First-principles data

clean copper (111) surface, reaction HfCp2Me2 → HfC11H13* + CH3* (HfCp2Me2 = bis(cyclopentadienyl)dimethylhafnium) at a full inhibitor layer of aniline (bound by aniline → C6H6N* + ½ H2; 5.4 per nm²), surface cell area 1.48 nm², p = 10 Pa
functional: transition-state theory on r²SCAN+rVV10
remark: not checked against measurements; a surface atom is drawn up, over an unknown barrier; from a constrained structure, not a true saddle; the final products' energy is unknown; the top may be a constrained point on the way into the layer; with estimated vibrations
log10 of the net rate per site in s⁻¹, ignoring competing reactions (150 °C): -53.4
log10 of the net rate per site in s⁻¹, ignoring competing reactions (250 °C): -43.6
log10 of the net rate per site in s⁻¹, ignoring competing reactions (350 °C): -36.9

pristine TiN(100), reaction Hf(MeCp)2Me2 → C14H19Hf* + H* (by C-H scission, with the H going to the surface's N; Hf(MeCp)2Me2 = dimethylbis(methylcyclopentadienyl)hafnium), surface cell area 1.78 nm², p = 10 Pa
functional: transition-state theory on r²SCAN+rVV10
remark: this method missed its lab check on sticking probabilities; the product can fall back, so it assumes a further step that takes 1 s; with estimated vibrations
log10 of the net rate per site in s⁻¹, ignoring competing reactions (150 °C): -12.5
log10 of the net rate per site in s⁻¹, ignoring competing reactions (250 °C): -13.0
log10 of the net rate per site in s⁻¹, ignoring competing reactions (350 °C): -13.4
log10 of the net rate per site in s⁻¹, ignoring competing reactions (450 °C): -13.7

clean tungsten (110) surface, reaction HfCp(NMe2)3 → C11H22HfN3* + H* (by C-H scission; HfCp(NMe2)3 = (cyclopentadienyl)tris(dimethylamido)hafnium) at a full inhibitor layer of butanethiol (bound by BuSH → C4H9S* + ½ H2; 6.1 per nm²), less one molecule per cell,, surface cell area 1.48 nm², p = 10 Pa
functional: transition-state theory on rev-vdW-DF2//r²SCAN+rVV10
remark: not checked against measurements; from a constrained structure, not a true saddle; the final products' energy is unknown; the reference layer relaxed to a lower form; with estimated vibrations
log10 of the net rate per site in s⁻¹, ignoring competing reactions (150 °C): -63.8
log10 of the net rate per site in s⁻¹, ignoring competing reactions (250 °C): -53.0
log10 of the net rate per site in s⁻¹, ignoring competing reactions (350 °C): -45.6

amorphous SiO2 film surface with an areal OH density of 4.1/nm², reaction CCTBA → Co2(CO)5(C6H10)* + CO (CCTBA = dicobalt hexacarbonyl tert-butylacetylene), surface cell area 1.45 nm², p = 10 Pa
functional: transition-state theory on HSE06-D3(BJ)//r²SCAN+rVV10
remark: r2SCAN+rVV10 missed its lab check on sticking probabilities; an approximate top, which may be no true saddle; an unconfirmed saddle; its electronic state is in doubt; one patch of a glass that a learned potential made; the saddle may be that of another motion; the slab has a lower form; with estimated vibrations
log10 of the net rate per site in s⁻¹, ignoring competing reactions (150 °C): -5.5
log10 of the net rate per site in s⁻¹, ignoring competing reactions (250 °C): -4.6
log10 of the net rate per site in s⁻¹, ignoring competing reactions (350 °C): -3.9
log10 of the net rate per site in s⁻¹, ignoring competing reactions (450 °C): -3.4

clean molybdenum (110) surface, reaction [C6H5N]H* + InCp → [C6H5N]In* + CpH (InCp = (cyclopentadienyl)indium) at a full inhibitor layer of aniline (bound by aniline → C6H6N* + ½ H2; 2.6 per nm²), surface cell area 1.54 nm², p = 10 Pa
functional: transition-state theory on r²SCAN+rVV10
remark: not checked against measurements; an unconfirmed saddle; with estimated vibrations
log10 of the net rate per site in s⁻¹, ignoring competing reactions (150 °C): -12.4
log10 of the net rate per site in s⁻¹, ignoring competing reactions (250 °C): -10.0
log10 of the net rate per site in s⁻¹, ignoring competing reactions (350 °C): -8.4

amorphous HfO2 film surface with an areal OH density of 6.7/nm², reaction O-H* + Mo(PhEt)2 → O-Mo(PhEt)(PhEt·H)* (Mo(PhEt)2 = bis(ethylbenzene)molybdenum), surface cell area 1.19 nm², p = 10 Pa
functional: transition-state theory on optB88-vdW//r²SCAN+rVV10
remark: r2SCAN+rVV10 missed its lab check on sticking probabilities; a lower path may exist; crowded by its periodic images; one patch of a glass that a learned potential made; the product can fall back, so it assumes a further step that takes 1 s
log10 of the net rate per site in s⁻¹, ignoring competing reactions (150 °C): -5.8
log10 of the net rate per site in s⁻¹, ignoring competing reactions (250 °C): -5.4
log10 of the net rate per site in s⁻¹, ignoring competing reactions (350 °C): -6.9
log10 of the net rate per site in s⁻¹, ignoring competing reactions (450 °C): -8.1

bare Ru(0001), reaction Ru(acac)3 → C15H20O6Ru* + H* (by C-H scission; Ru(acac)3 = tris(acetylacetonato)ruthenium) at a full inhibitor layer of bis(dimethylamino)dimethylsilane (bound by SiMe2(NMe2)2 → SiC6H17N2* + ½ H2; 1.9 per nm²), less one molecule per cell,, 1.57 nm² cell, gas at 10 Pa
functional: transition-state theory on rev-vdW-DF2//r²SCAN+rVV10
remark: not checked against measurements; from a constrained structure, not a true saddle; the top may be a constrained point on the way into the layer; with estimated vibrations
log10 of the net rate per site in s⁻¹, ignoring competing reactions (150 °C): -2.7
log10 of the net rate per site in s⁻¹, ignoring competing reactions (250 °C): -2.9
log10 of the net rate per site in s⁻¹, ignoring competing reactions (350 °C): -3.0